When a Zn atom (bonded to 4 O at 1.88 to 2.20 Å) in low-density a-InGaZnO4 model with ρ = 5.53 g·cm⁻³ (pristine structure from quench run 2) is calculated with r2SCAN (remark: such values missed their lab check; a learned potential made the glass), the zinc-67 quadrupolar coupling C_Q is 28.6 MHz and the EFG tensor asymmetry is 0.73. When a Zn atom (bonded to 4 O; 3.82 Å from the defect) at an O vacancy holding two H (charge 0; as two H on metals; the missing O was bonded to 2 In and 2 Zn; nearest metals Zn at 1.9 Å, Zn at 2.3 Å, In at 2.4 Å, In at 2.6 Å and Zn at 2.7 Å) in amorphous In-Zn oxide (In:Zn = 1:3) is calculated with LAK on r2SCAN geometries (remark: such values missed their lab check; a learned potential made the glass; includes a lasting rearrangement of the glass), the zinc-67 quadrupolar coupling C_Q is 16.9 MHz. When a Zn atom (bonded to 4 O at 1.97 to 2.03 Å) in a-InGaZnO (In:Ga:Zn = 1:3:2) (pristine structure from quench run 7) is calculated with r2SCAN (remark: such values missed their lab check; a learned potential made the glass), the zinc-67 quadrupolar coupling C_Q is 43.2 MHz and the EFG tensor asymmetry is 0.25. When a Zn atom (bonded to 4 O at 1.90 to 2.22 Å) in a-InGaZnO (In:Ga:Zn = 1:1:2) (pristine structure from quench run 1) is calculated with HSE06 on r2SCAN geometries (remark: such values missed their lab check; a learned potential made the glass; the sign means little, as η is near 1), the zinc-67 quadrupolar coupling C_Q is 29.6 MHz. We ran r2SCAN on a Zn atom (bonded to 4 O; 3.83 Å from the defect) at an O vacancy (charge 0; the missing O was bonded to 1 Ga and 3 Zn; nearest metals Zn at 1.5 Å, Ga at 1.6 Å, Zn at 2.2 Å, Zn at 2.6 Å and Zn at 2.8 Å) in a-InGaZnO (In:Ga:Zn = 1:1:4) (remark: such values missed their lab check; a learned potential made the glass; includes a lasting rearrangement of the glass) and found that its zinc-67 quadrupolar coupling C_Q is 17.8 MHz and its EFG tensor asymmetry is 0.65. When a Zn atom (bonded to 4 O; to 5 O without the defect; 2.02 Å from the defect) at an O vacancy (charge +2; the missing O was bonded to 1 Ga and 3 Zn; nearest metals Ga at 1.8 Å, Zn at 2.0 Å, Zn at 2.2 Å, Zn at 2.7 Å and In at 3.6 Å) in a-InGaZnO (In:Ga:Zn = 2:1:2) is calculated with LAK on r2SCAN geometries (remark: such values missed their lab check; a learned potential made the glass), the zinc-67 quadrupolar coupling C_Q is 12.2 MHz. When a Zn atom (bonded to 4 O; 3.82 Å from the defect) at an O vacancy holding one H (charge +1; as H on metal; the missing O was bonded to 2 In, 1 Ga and 1 Zn; nearest metals In at 2.0 Å, In at 2.2 Å, Ga at 2.3 Å, Zn at 2.9 Å and Ga at 3.3 Å) in amorphous In-Ga-Zn oxide (In:Ga:Zn = 3:1:2) is calculated with r2SCAN (remark: such values missed their lab check; a learned potential made the glass), the zinc-67 quadrupolar coupling C_Q is -25.2 MHz and the EFG tensor asymmetry is 0.84. When a Zn atom (bonded to 5 O; 3.88 Å from the defect) at interstitial H (charge -1; as H on metal; nearest metals Zn at 1.7 Å, Zn at 1.7 Å, Zn at 1.8 Å, In at 2.9 Å and Zn at 3.3 Å) in a-InGaZnO (In:Ga:Zn = 5:1:6) is calculated with LAK on r2SCAN geometries (remark: such values missed their lab check; a learned potential made the glass; usually not the lowest form at this charge; includes a lasting rearrangement of the glass), the zinc-67 quadrupolar coupling C_Q is 22.8 MHz. When a Zn atom (neighbours O at 1.92, 1.98, 2.15, 2.22 and 2.30 Å; nearest metal Ga at 2.80 Å; 3.67 Å from the defect) at interstitial H (charge +1; as a hydroxyl; nearest metals Zn at 2.4 Å, Ga at 2.4 Å, Ga at 2.5 Å, Ga at 2.5 Å and Zn at 2.6 Å) in a-InGaZnO (In:Ga:Zn = 1:3:6) is calculated with HSE06 on r2SCAN geometries (remark: such values missed their lab check; a learned potential made the glass; includes a lasting rearrangement of the glass), the zinc-67 quadrupolar coupling C_Q is 17.8 MHz and the EFG tensor asymmetry is 0.58. When a Zn atom (bonded to 5 O; 3.95 Å from the defect) at interstitial H (charge -1; as H on metal; nearest metals Ga at 1.6 Å, In at 2.5 Å, Zn at 3.3 Å, Zn at 3.3 Å and In at 3.3 Å) in a-InGaZnO (In:Ga:Zn = 2:2:1) is calculated with HSE06 on r2SCAN geometries (remark: such values missed their lab check; a learned potential made the glass; usually not the lowest form at this charge), the zinc-67 quadrupolar coupling C_Q is 8.0 MHz. When a Zn atom (bonded to 4 O; 2.78 Å from the defect) at interstitial H (charge +1; as a hydroxyl; nearest metals Zn at 2.6 Å, Zn at 2.7 Å, Zn at 2.8 Å, Zn at 3.0 Å and Zn at 3.0 Å) in amorphous gallium zinc oxide with an atomic Ga:Zn ratio of 1:5 is calculated with HSE06 on r2SCAN geometries (remark: such values missed their lab check; a learned potential made the glass; includes a lasting rearrangement of the glass; the sign means little, as η is near 1), the zinc-67 quadrupolar coupling C_Q is -23.7 MHz. We ran r2SCAN on a Zn atom (bonded to 4 O; 3.53 Å from the defect) at an O vacancy holding two H (charge +2; as one H on metal and a hydroxyl; the missing O was bonded to 1 In and 2 Zn; nearest metals Zn at 1.9 Å, In at 2.2 Å, Zn at 2.4 Å, In at 3.1 Å and Zn at 3.6 Å) in a-InGaZnO (In:Ga:Zn = 2:1:3) (remark: such values missed their lab check; a learned potential made the glass) and found that its zinc-67 quadrupolar coupling C_Q is 21.7 MHz and its EFG tensor asymmetry is 0.51. We ran r2SCAN on a Zn atom (bonded to 5 O; 3.55 Å from the defect) at interstitial H (charge -1; as H on metal; nearest metals In at 1.8 Å, Zn at 1.9 Å, Zn at 1.9 Å, Zn at 2.3 Å and Ga at 3.2 Å) in a-InGaZnO (In:Ga:Zn = 2:1:1) (remark: such values missed their lab check; a learned potential made the glass; usually not the lowest form at this charge) and found that its zinc-67 quadrupolar coupling C_Q is -24.4 MHz and its EFG tensor asymmetry is 0.47. When a Zn atom (bonded to 4 O; 3.65 Å from the defect) at an O vacancy (charge 0; the missing O was bonded to 1 In and 4 Zn; nearest metals Zn at 1.7 Å, Zn at 1.7 Å, In at 2.3 Å, Zn at 2.3 Å and Zn at 2.4 Å) in amorphous indium zinc oxide with an atomic In:Zn ratio of 1:5 is calculated with HSE06 on r2SCAN geometries (remark: such values missed their lab check; a learned potential made the glass; it may ionize in a larger cell), the zinc-67 quadrupolar coupling C_Q is -20.9 MHz.